[HSEsol] ordered Cd0.5Zn0.5Te (space group P-4m2): theoretical energy band gap = 1.6 eV